binary-encounter-Bethe (BEB) theory on Hartree-Fock orbitals with an ωB97M-V threshold predicts that gaseous PdCl2(tmeda) (name: dichloro(tetramethylethylenediamine)palladium) (remark: not checked against measurements; its ionization threshold is unsure) has an electron-impact total ionization cross section (TICS) at 70 eV of 30.8 Å², an electron-impact total ionization cross section (TICS) at 100 eV of 30.2 Å², an electron-impact total ionization cross section (TICS) at 200 eV of 24.3 Å², an electron-impact total ionization cross section (TICS) at 500 eV of 14.4 Å² and an electron-impact total ionization cross section (TICS) at 1000 eV of 8.79 Å².